DFT results

## wurtzite AlAs in No. 186, (11-20) surface, 10.0 Å thick layer
AM05 results
VBM depth below vacuum: 5.28 eV
experiment: AlAs (F-43m): ionisation energy = 6 eV

## GaAlN2 in P3m1, (11-20) surface, 9.4 Å film
DFT-PBEsol results
VBM depth below vacuum: 5.87 eV

## ordered Mg0.5Cd0.5S in No. 156, (11-20) surface, 6.2 Å thick layer
DFT-PBE results
VBM depth below vacuum: 6.21 eV

## Al2NP in No. 160, (11-20) surface, 5.2 Å thick layer
PBE+D3(BJ) results
VBM depth below vacuum: 5.10 eV

## TaNbWSe4S2 in No. 8, two-dimensional crystal, 2-layer slab
PBE+D3(BJ) results
remark: doubtful
VBM depth below vacuum: 5.53 eV

## CdI2-type HfSe2, two-dimensional crystal, 4-layer slab
HSE06@PBE results
VBM depth below vacuum: 5.87 eV

## ordered WSe1.5S0.5 in No. 8, two-dimensional crystal, 1L
PBE+D3(BJ) results
VBM depth below vacuum: 5.17 eV

## rock-salt SnTe, (001) surface, 15.7 Å thick layer
DFT (r2SCAN) results
remark: doubtful: the k-points may have missed a band edge, or a crossing of bands
VBM depth below vacuum: 4.23 eV

## Cs3Rb3Cl3IBr2 in No. 35, (100) surface, 8.7 Å thick layer
DFT-PBEsol results
VBM depth below vacuum: 5.06 eV

## diaspore-type ScHO2, (010) surface, 8.1 Å thick layer
DFT (LDA) results
VBM depth below vacuum: 5.95 eV

## ordered PtSTe0.25Se0.75, two-dimensional crystal
DFT-PBEsol results
remark: doubtful
VBM depth below vacuum: 6.24 eV

## indium nitride InN, (11-20)-oriented slab, ≈7 Å thick, In → Al substitution at the outermost In sites
DFT-PBE results
VBM depth below vacuum: 5.60 eV

## tantalum oxide Ta2O5 in No. 65, (010) surface, 13.1 Å thick layer
DFT (r2SCAN) results
VBM depth below vacuum: 5.89 eV

## Sn2S3Se in Cm, sheet, 1 layer
r2SCAN+D3(BJ)-ATM results
remark: doubtful
VBM depth below vacuum: 6.59 eV

## AgO4I in I-42m, (100) surface, 10.4 Å film
PBE+D3 results
VBM depth below vacuum: 6.58 eV

## TlI in Cmcm, sheet, 1 layer
rev-vdW-DF2 results
VBM depth below vacuum: 5.38 eV
experiment: TlI (Cmcm): ionisation energy = 5.6 eV (photoelectric emission)

## Bi2O2Se in I4/mmm, (101) surface, 11.1 Å film
PBE0@PBE results
VBM depth below vacuum: 5.50 eV
experiment: Bi2O2Se (I4/mmm): ionisation energy = 5.1 eV (n-type, valence band level)

## indium gallium selenide In5GaSe6, point defect Ga_Se^0 (site 5 of 6) in a sheet, supercell size: 36 atoms
hybrid DFT (HSE06) results
remark: doubtful
VBM depth below vacuum: 5.28 eV

## CdI2-type HfS2, two-dimensional crystal, 2-layer slab
DFT (r2SCAN) results
VBM depth below vacuum: 6.64 eV

## corundum (Al2O3), (0001) surface, 8.7 Å thick layer
HSE06@PBE results
VBM depth below vacuum: 7.85 eV

## CrPS4, two-dimensional crystal
DFT (r2SCAN) results
VBM depth below vacuum: 6.15 eV

## monoclinic Cu2GeS3, (010) surface, 16.7 Å thick layer
DFT (r2SCAN) results
VBM depth below vacuum: 5.17 eV

## ordered Cd0.8Hg0.2Te in No. 44, (100) surface, 7.0 Å thick layer
DFT-PBE results
VBM depth below vacuum: 5.21 eV

## ordered Hg0.5Zn0.5O in No. 156, (11-20) surface, 6.8 Å thick layer
DFT-PBEsol results
VBM depth below vacuum: 6.25 eV

## ordered Hf0.5Zr0.5SnS4 in No. 6, two-dimensional crystal, 1L
optB88-vdW results
VBM depth below vacuum: 6.84 eV

## monoclinic ZrO2, (010) surface, 5.2 Å thick layer
DFT-PBEsol results
remark: doubtful: the cell's symmetry or starting geometry may have kept it from a lower structure
VBM depth below vacuum: 3.80 eV

## barium calcium antimonide BaCa2Sb2 in No. 164, (11-20) surface, 10.2 Å thick layer
DFT-PBEsol results
VBM depth below vacuum: 3.35 eV

## SnSSe in No. 8, two-dimensional crystal, 2-layer slab
DFT (LDA) results
remark: doubtful
VBM depth below vacuum: 6.25 eV

## 3R-MoSe2, two-dimensional crystal, 5-layer slab
PBE+D3(BJ) results
remark: doubtful
VBM depth below vacuum: 4.98 eV

## YScN2 in P4/mmm, (110) surface, 11.7 Å film
DFT-PBE results
VBM depth below vacuum: 3.16 eV

## PbI2 in P42/mnm, (001) surface, 4.7 Å film
DFT (LDA) results
VBM depth below vacuum: 6.30 eV

## calcium silver phosphide CaAgP in No. 189, (10-10) surface, 12.2 Å thick layer
DFT-PBE results
VBM depth below vacuum: 2.58 eV